HSE12 gives Si6GeCSn4 [C2] an energy of mixing ΔE_mix (reference states: Si3GeSn2 and Si3CSn2, both in space group Imm2) of -31.93 meV/atom.